First-principles data

* splitting of SiCl₃CH₂CHCH₂* into CH₂CHCH₂* + SiCl₃* on the mixed nickel/silicon-terminated NiSi(111) surface: r2SCAN+rVV10//rev-vdW-DF2 (remark: the same calculation in rev-vdW-DF2 missed its lab check; only an estimate, as no saddle converged) activation barrier from the adsorbed reactant 2.36 eV, energy of the transition state relative to the gas-phase reactant 0.31 eV
* gas-phase reaction VCl3(NiPr2) → VCl3 + NiPr2: ωB97M-V//PBE0-D3(BJ) (remark: not checked against measurements; unsure, as CCSD(T) disagrees) bond dissociation enthalpy at 298 K 252.7 kJ/mol, Gibbs energy of reaction at 298 K and 1 bar 192 kJ/mol, Gibbs energy of reaction at 500 K and 1 bar 150 kJ/mol, Gibbs energy of reaction at 700 K and 1 bar 109 kJ/mol
* InCu₄Mg [F4̄3m]: r2SCAN meta-GGA (remark: not checked against measurements) electron-phonon coupling constant λ 0.370, transport electron-phonon coupling constant λ_tr 0.368, logarithmic average phonon energy ω_log 13.6 meV
* HF/MgO(100) (11.4 molecules nm⁻² adsorbed on the clean surface), removal of one surface atom as H2O(g), 1.41 nm² cell: HSE06//r2SCAN+rVV10 (remark: not checked against measurements; a rebuilt layer, which a real surface needn't reach; an upper bound) removal energy (at the easiest site found, with any ligands taken from the surface) 3.64 eV
* antipolar Hf₀.₅Zr₀.₅O₂ (orthorhombic, Pbca, No. 61) with site occupancies of 3.12% Ga (cation) and 1.56% F (anion), stress-free, one quasi-random Zr16Hf15GaO63F cell: r2SCAN+rVV10 (remark: not checked against measurements) energy relative to the polar Pca21 phase -12.3 meV per formula unit
* substitutional Ru on one Si site 3.1 Å below the Si-terminated C54-TiSi₂(111) surface, axes a < b < c: rev-vdW-DF2 (remark: this method missed its lab check on pure metals; the clean surface is partly reconstructed) substitution energy (Ru taken from solid Ru, Si returned to solid Si) 0.71 eV, segregation energy (from the like site 4.4 Å deep, negative if this site is favored) -0.39 eV
* Mo(110) surface, no adsorbates or surface termination groups, reaction WF4* → WF3* + F* (further dissociation; following WF6 → WF5* + F* and then WF5* → WF4* + F*; the grafted W is bonded to four Mo of the surface), 1.12 nm² cell: rev-vdW-DF2//r2SCAN+rVV10 (remark: not checked against measurements) activation barrier 0.64 eV, reverse barrier 0.38 eV
* beta-trisilicon tetranitride, B–O defect pair (B(Si)–O(N)), charge -1, spin 1/2, on the N site with 3 Si at a mean 1.74 Å, about C1 symmetry, nucleus: Si with 4 N at 1.70 to 1.76 Å, 3.1 Å from the atom with the most spin: r2SCAN on HSE06 geometries (remark: this charge is never the stable one) net spin on the atom (in its Voronoi cell) 0.033 electrons
* freestanding (001)-oriented film of TiO₂ in the α-PbO₂ structure (Pbcn, 5 cation layers thick), indexed on a 4.5 × 5.5 × 4.9 Å cell, bare: r2SCAN on r2SCAN+rVV10 geometries (remark: not checked against measurements; these methods wrongly put other TiO2 phases below rutile) energy relative to the bulk rutile (P42/mnm) phase 398.2 meV per cation, energy of the crystal that it was cut from relative to the bulk rutile (P42/mnm) phase -19.5 meV per cation
* scission of the bond to F in gaseous CF₃OCF=CF₂ yielding CF₃OCFCF, parent molecule: perfluoro(methyl vinyl ether): PBE0-D3(BJ)//ωB97X-D3(BJ) (remark: not checked against measurements) bond dissociation energy at 0 K 5.38 eV
* bare (110) face of tungsten, dicarbonyl(cyclopentadienyl)(ethyl)ruthenium adsorbed, 1.13 nm² cell: r2SCAN+rVV10 shortest distance from the molecule's C to the surface's W 2.05 Å, shortest distance from the molecule's O to the surface's W 2.15 Å, shortest distance from the molecule's Ru to the surface's W 2.82 Å, elongation of the molecule's most stretched C-O bond on adsorption 18 %, net Bader charge of the adsorbed molecule -2.31 e
* bare α-Al2O3(0001), Si atom (in H5Si2; bonded to 3 H and Si) of reacted Si2H6 (split into H5Si2 (on O) and H (on Al)), coverage 0.73 per nm²: HSE06 ΔSCF on r2SCAN+rVV10 geometries (remark: not checked against measurements; other products may be lower) core-level Si 2p3/2 binding-energy shift (relative to Si bonded to 3 H and Si in gaseous Si2H6) -0.28 eV
* gaseous Ga(NEtMe)3, name: tris(ethylmethylamido)gallium: binary-encounter-Bethe (BEB) theory on Hartree-Fock orbitals with an ωB97M-V threshold (remark: not checked against measurements) electron-impact ionization rate coefficient (Maxwellian electrons, kT = 2 eV) 9.9e-16 m³/s, electron-impact ionization rate coefficient (Maxwellian electrons, kT = 3 eV) 6.7e-15 m³/s, electron-impact ionization rate coefficient (Maxwellian electrons, kT = 5 eV) 4.2e-14 m³/s, electron-impact ionization rate coefficient (Maxwellian electrons, kT = 10 eV) 2.2e-13 m³/s
* underdense amorphous InGaZnO₄ of density 5.24 g/cm³, H atom (neighbours Ga at 1.57 Å (which has 3 O), Zn at 1.87 Å (2 O); nearest O at 2.83 and 2.83 Å; H at 2.24 Å) at an O vacancy holding two H (charge 0; as two H on metals; the missing O was bonded to 2 Ga and 1 Zn; nearest metals Zn at 1.7 Å, Ga at 2.0 Å, Ga at 2.7 Å, Zn at 2.8 Å and Zn at 3.5 Å): LAK on r2SCAN geometries (remark: such values missed their lab check, which had only other elements; a learned potential made the glass; includes a lasting rearrangement of the glass) quadrupole coupling C_Q of ²H 0.081 MHz, field-gradient asymmetry η 0.23
* the gas-phase reaction ZrCl3(NEtMe) → ZrCl2(NEtMe) + Cl: a collision-limit estimate on ωB97M-V//PBE0-D3(BJ) (remark: not checked against measurements) log10 of an upper bound on the high-pressure rate constant in s⁻¹ (200 °C) -37.1, log10 of an upper bound on the high-pressure rate constant in s⁻¹ (300 °C) -27.7, log10 of an upper bound on the high-pressure rate constant in s⁻¹ (400 °C) -21.1
* gaseous AlH(NMe3), name: hydrido(trimethylamine)aluminium: ωB97M-V//ωB97X-D3(BJ) (remark: not checked against measurements; more diffuse functions might bind the anion more; the ion is at best metastable) anion vertical detachment energy (the anion is in loosely held pieces) 0.13 eV
* indium monophosphide, Cd atom occupying an In lattice site, charge -1, no free-carrier scattering, 1e20 defects/cm³: PBEsol (partly with r2SCAN force constants) + T-matrix and Boltzmann transport (remark: the same calculation in r2SCAN missed its lab check on dopants that give free carriers; the defect's scattering is probably a little low) reduction of the lattice thermal conductivity at 300 K 26 %, added thermal resistivity at 300 K 6.7 m K/kW
* anosovite-type tritantalum pentanitride, C interstitial defect: r2SCAN with HSE06 band edges (remark: a lower state may be missing) transition level above valence band (+4/+2) 1.74 eV, transition level below conduction band (+4/+2) 0.53 eV, transition level above valence band (+2/-2) 1.80 eV, transition level below conduction band (+2/-2) 0.47 eV
* an isolated pair of neutral Hg and Bi atoms, lowest electronic state found: scalar-relativistic r2SCAN highest occupied orbital energy (2.8 Å apart) -4.67 eV, highest occupied orbital energy (3 Å apart) -4.85 eV
* gallium mononitride, N monovacancy, charge 0, spin 1/2, about Cs symmetry, nucleus: N with 4 Ga at 1.94 to 1.95 Å, 3.82 Å from the atom with the most spin, mean of 2 alike: DD-PBE0 on HSE06 geometries isotropic ¹⁴N hyperfine coupling a 21.1 MHz, axial ¹⁴N hyperfine coupling b (A∥ = a + 2b) 1.67 MHz, net spin on the atom (in its Voronoi cell) 0.039 electrons
* interstitial Sb in a-SiN:H with 20 at.% H, charge -1, Fermi level at mid-gap, mean over cells' lowest sites: DD-PBE0 on r2SCAN geometries (remark: not checked against measurements; the glass is a bond-switching model; the guest binds to a flaw of the glass in some cells) solution energy (against a free Sb atom) -0.42 eV
* the aqueous oxidation of the Si-Si bond of SiHF-Si on an edge of a ten-atom cage cut from silicon and capped with H, as on a (100) face (a cluster model of silicon) by peracetic acid, 3 further explicit waters, etchant at 1 mol/L, multistep oxidation: r2SCAN-D4/SMD//B3LYP-D4 (remark: this method missed its lab check; the change with temperature is unreliable; a structure keeps a stray imaginary mode) log10 of the Eyring rate per bond in s⁻¹ (80 °C, 1 mol/L of etchant) 7.2
* [TiF(OH)₃(H₂O)₂] species in an aqueous medium, distorted octahedral, singlet: B3LYP-D4/C-PCM with no outer waters bond length from Ti to F 1.873 Å, shortest bond length from Ti to hydroxide 1.831 Å, longest bond length from Ti to hydroxide 1.875 Å, shortest bond length from Ti to water 2.280 Å, longest bond length from Ti to water 2.376 Å
* reaction Si(CH3)3(N(C(CH3)(NCH3))(CH3))* → Me-amd* + Si(CH3)3* on Ir(111), Me-amd: N,N'-dimethylacetamidinate: rev-vdW-DF2 (remark: this method missed its lab check) activation barrier from the adsorbed reactant 0.84 eV, energy of the transition state relative to the gas-phase reactant -1.13 eV
* rutile TiO2 with 1 Y for Ti and 1 P for Ti in 8 formula units, lowest arrangement found, stress-free, space group P1, the ideal rutile cell's axes a ≤ b, single domain at 0 K and fixed strain: r2SCAN+rVV10 with PBEsol's Born charges and ε∞ (remark: this method missed its lab check; the cell is polar, so this may be a frozen ferroelectric's response; undoped rutile TiO2 comes out much too soft) mean static permittivity 44.8, static permittivity along a 43.6, static permittivity along b 50.1, static permittivity along c 40.7
* first intermediate in the aqueous cleavage of the Ge-O bond of Ge(OH)3-OGe(OH)3 (a cluster model of GeO2) by two HF, 3 further explicit waters, etchant at 1 mol/L, its parts already together, associative path; at this point: adduct: B3LYP-D4/C-PCM Ge-O distance (bond to the leaving group) 1.886 Å, Ge-F distance (new bond) 1.861 Å, angle between the new bond and the bond to the leaving group 178 degrees
* zinc-blende Ge₀.₅Si₀.₅, N atom occupying a Ge lattice site: HSE06 hybrid DFT (remark: a charge may not be stable; this method missed its lab check) transition level above valence band (+1/0) 0.07 eV, transition level below conduction band (+1/0) 1.02 eV
* sinoite (disilicon dinitride oxide), W atom occupying a Si lattice site, with the pure elements as reservoirs: HSE06 hybrid DFT (remark: a hybrid suits this metal reservoir poorly; not checked against measurements) formation energy with Fermi level at valence band top (charge -2) 15.19 eV, formation energy with Fermi level at valence band top (charge -3) 20.71 eV
* the gas-phase dissociative ionization e⁻ + GeCl3(OMe) → GeCl3 + OCH3⁺ (rearranged) + 2 e⁻: ωB97M-V//ωB97X-D3(BJ) (remark: not checked against measurements) thermochemical threshold energy at 0 K 10.75 eV
* aluminium nitride, Si atom occupying a N lattice site, charge +1, spin 1, about Cs symmetry, nucleus: Si with 4 Al at 2.26 to 2.41 Å, part of the defect and with the most spin: HSE06 hybrid DFT (remark: the isotropic part lacks core polarization) isotropic ²⁹Si hyperfine coupling a -15.1 MHz, axial ²⁹Si hyperfine coupling b (A∥ = a + 2b) 37.3 MHz
* Sn-substituted Pca2₁ HfO₂, 18.8% of cation sites, stress-free, one quasi-random Hf26Sn6O64 cell, uniform polarization reversal with oxygen crossing the cation planes, through Pbcm: DFT-LDA (remark: the same calculation in r2SCAN+rVV10 missed its lab check; real films switch at far lower fields) intrinsic coercive field from the path's steepest slope (forward) 17.1 MV/cm, intrinsic coercive field from the path's steepest slope (backward) 17.3 MV/cm
* gas-phase electron-impact dissociative ionization SbBr₃ + e⁻ → Br⁺ + SbBr₂ + 2e⁻: ωB97M-V//ωB97X-D3(BJ) (remark: not checked against measurements) thermochemical threshold energy at 0 K 14.35 eV